formula & case & method & remark & result \\
\hline
elementary step CCCHCC* + * → CCHCC* + C* on Ru(10-11) & - & RPBE//rev-vdW-DF2 & - & activation barrier from the adsorbed reactant 0.93 eV \\
elementary step SiH$_2$Cl$_2$* + * → SiHCl$_2$* + H* on Rh(211) & - & r²SCAN+rVV10//rev-vdW-DF2 & the same calculation in rev-vdW-DF2 missed its lab check; it probably has a faster way to split; the saddle is mainly another motion than the bond's breaking; the slab's lower magnetic state isn't used; further bonds break past the saddle & activation barrier from the adsorbed reactant 0.09 eV; energy of the transition state relative to the gas-phase reactant -1.02 eV \\
the reaction NO* → N* + O* on Ir(111) precovered with 9.7 O per nm² & 1.03 nm² cell & r²SCAN+rVV10//rev-vdW-DF2 & the same calculation in rev-vdW-DF2 missed its lab check on clean surfaces' barriers; the layer rearranges into a higher form than its reference, and a lower one may exist; the barrier may be too high, as the path starts above the reactants' lowest state; the search may have missed a lower arrangement of the layer & activation barrier from the adsorbed reactant 2.31 eV; reverse activation barrier from the separately adsorbed products 1.61 eV \\
SiH$_3$SiH* → SiH$_3$* + SiH* reaction on silicon-terminated IrSi(011) (axes b < a < c) & - & RPBE//rev-vdW-DF2 & - & activation barrier from the adsorbed reactant 0.59 eV \\
dissociation of adsorbed OH into adsorbed H and adsorbed O on the Si-terminated (111) surface of C54 TiSi$_2$ & - & RPBE//rev-vdW-DF2 & - & activation barrier from the adsorbed reactant 0.72 eV \\
C$_2$H$_2$* → CHC* + H* on the Mo/N-terminated β-Mo$_2$N(001) surface & - & r²SCAN+rVV10//rev-vdW-DF2 & the same calculation in rev-vdW-DF2 missed its lab check & activation barrier from the adsorbed reactant 0.33 eV; energy of the transition state relative to the gas-phase reactant -2.60 eV \\
surface reaction SiF$_2$* → SiF* + F* on the Ni-terminated δ-Ni$_2$Si(100) surface (axes b < a < c) & - & r²SCAN+rVV10//rev-vdW-DF2 & the same calculation in rev-vdW-DF2 missed its lab check & activation barrier from the adsorbed reactant 0.96 eV; energy of the transition state relative to the gas-phase reactant -1.78 eV \\
the reaction Sc(CH3C(CH2)CH3)I2* → ScI2* + CH3C(CH2)CH3* on Al/Sc-terminated Al3Sc(111) & - & r²SCAN+rVV10//rev-vdW-DF2 & the same calculation in rev-vdW-DF2 missed its lab check & activation barrier from the adsorbed reactant 0.74 eV \\
reaction HiPr-amd* → iPr-amd* + H* on Cu(111) & HiPr-amd: N,N'-diisopropylacetamidine, iPr-amd: N,N'-diisopropylacetamidinate & r²SCAN+rVV10//rev-vdW-DF2 & the same calculation in rev-vdW-DF2 missed its lab check & activation barrier from the adsorbed reactant 0.85 eV; energy of the transition state relative to the gas-phase reactant -0.51 eV \\
*CH$_3$OH → *CH$_2$OH + *H on t-MoSi$_2$(112) (tetragonal phase, Si-terminated) & - & optB88-vdW//rev-vdW-DF2 & the same calculation in rev-vdW-DF2 missed its lab check & activation barrier from the adsorbed reactant 1.77 eV; energy of the transition state relative to the gas-phase reactant 1.06 eV \\
elementary step CH$_2$C(CH$_2$)NH* + * → CH$_2$C(CH$_2$)N* + H* on θ-CuAl$_2$(001) with Al termination & - & r²SCAN+rVV10//rev-vdW-DF2 & the same calculation in rev-vdW-DF2 missed its lab check; the surface itself rearranges & activation barrier from the adsorbed reactant 1.69 eV \\
the reaction Al(CH3)2Br* → Al(CH3)2* + Br* on Mo(321) & - & rev-vdW-DF2 & this method missed its lab check; the barrier may be too low, as DFT didn't follow the whole path & activation barrier from the adsorbed reactant 0.15 eV; energy of the transition state relative to the gas-phase reactant -2.74 eV \\
Cl loss from cyclo[CH(SiCl)CHCHCHCH]* to the surface, giving cyclo[CH(Si)CHCHCHCH]* + Cl*, on Ni/Si-terminated NiSi(111) & - & optB88-vdW//rev-vdW-DF2 & the same calculation in rev-vdW-DF2 missed its lab check & activation barrier from the adsorbed reactant 0.37 eV \\
elementary step CHCHCC* → C$_2$H$_2$* + C2* on IrAl(110) with mixed Al/Ir termination & - & optB88-vdW//rev-vdW-DF2 & the same calculation in rev-vdW-DF2 missed its lab check & activation barrier from the adsorbed reactant 1.39 eV \\
elementary step SiBr$_2$I$_2$* + * → SiBr$_2$I* + I* on NbSi$_2$(10-12) with Si termination & - & r²SCAN+rVV10//rev-vdW-DF2 & the same calculation in rev-vdW-DF2 missed its lab check & activation barrier from the adsorbed reactant 0.11 eV; energy of the transition state relative to the gas-phase reactant -0.63 eV \\
the reaction Ta(HBr)NBr3* → TaNBr3* + HBr* on N-terminated ε-TaN(10-11) & - & optB88-vdW//rev-vdW-DF2 & the same calculation in rev-vdW-DF2 missed its lab check; the saddle has no imaginary mode on a rigid slab & activation barrier from the adsorbed reactant 0.58 eV \\
elementary step BHCl$_2$* + * → BHCl* + Cl* on Co(0001) & - & rev-vdW-DF2 & this method missed its lab check & activation barrier from the adsorbed reactant 0.11 eV; energy of the transition state relative to the gas-phase reactant -1.55 eV \\
decomposition Ti(CH$_3$)* → Ti(CH$_2$)* + H* over Al-terminated γ-TiAl(110) & - & r²SCAN+rVV10//rev-vdW-DF2 & the same calculation in rev-vdW-DF2 missed its lab check; the energy of spin polarization is rev-vdW-DF2's; the barrier may be too low, as DFT didn't follow the whole path; the slab's lower magnetic state isn't used & activation barrier from the adsorbed reactant 0.82 eV \\
the reaction Mo(CO)6* → Mo(CO)5* + CO* on Si-terminated Mo3Si(110) & - & r²SCAN+rVV10//rev-vdW-DF2 & the same calculation in rev-vdW-DF2 missed its lab check & activation barrier from the adsorbed reactant 0.80 eV; energy of the transition state relative to the gas-phase reactant 0.29 eV \\
reaction Co(EtCp)* → Co(cyclo[C(CHCH3)CHCHCHCH])* + H* on Al/Co-terminated CoAl(110) & - & RPBE//rev-vdW-DF2 & the program warned about an electronic state & activation barrier from the adsorbed reactant 0.89 eV \\
reaction ZrCl* → Zr* + Cl* on Si-terminated ZrSi2(021) (axes c < a < b) & - & optB88-vdW//rev-vdW-DF2 & the same calculation in rev-vdW-DF2 missed its lab check & activation barrier from the adsorbed reactant 1.37 eV \\
reaction Ti(N(CH3)2)2(NH2)Cl* → Ti(N(CH3)2)2Cl* + NH2* on N/Ti-terminated TiN(100) & - & r²SCAN+rVV10//rev-vdW-DF2 & the same calculation in rev-vdW-DF2 missed its lab check & activation barrier from the adsorbed reactant 1.67 eV \\
reaction cyclo[CH2CH2CH2CH2CH2CH2]* → cyclo[CH2CH2CH2CH2CH2CH]* + H* on Si-terminated TiSi(210) (axes b < c < a) & - & optB88-vdW//rev-vdW-DF2 & the same calculation in rev-vdW-DF2 missed its lab check & activation barrier from the adsorbed reactant 1.21 eV; energy of the transition state relative to the gas-phase reactant 0.52 eV \\
SiClI* → SiCl* + I* on Co/Si-terminated CoSi(100) & - & optB88-vdW//rev-vdW-DF2 & the same calculation in rev-vdW-DF2 missed its lab check & activation barrier from the adsorbed reactant 0.18 eV \\